According to DD-PBE0 on HSE06 geometries, a nearest-neighbor In_Si–Se_Si pair in Si (charge 0, spin 1/2, about C3v symmetry, nucleus: Si with 4 Si at 2.35 to 2.36 Å, 5.82 Å from the atom with the most spin, mean of 3 alike) (remark: probably depends on the cell's size; the isotropic part lacks core polarization) has an isotropic HFCC of ²⁹Si of -17.2 MHz and an anisotropic HF interaction constant b for ²⁹Si (defined by A∥ = a + 2b) of -0.29 MHz.